Calculated properties

WCo7 (space group P-6m2, hexagonal) by r²SCAN → largest local moment 2.03 μB, J_s 1.15 T, unsigned degree of spin polarisation at E_F 50 %, FM stabilisation energy against the most favourable competing order 64 meV per magnetic atom
Fe3Co2 (space group I4/mmm, tetragonal), (103) surface by r²SCAN → E_surf 2.84 J m⁻²
Y2ZnO4 (space group Fd-3m, cubic) by r²SCAN → shear modulus G 65 GPa, tensile modulus 168 GPa
MoCo (space group R-3m), (0001) surface by r²SCAN (remark: on the Mo side of (0001), next to Mo) → kinetic barrier to dissociation of surface-bound H2O with the r2SCAN meta-GGA 0.43 eV, energy of dissociatively adsorbed H2O with adjacent fragments, using the r²SCAN functional -2.34 eV, r²SCAN transition state energy for dissociative chemisorption of H2O -0.471 eV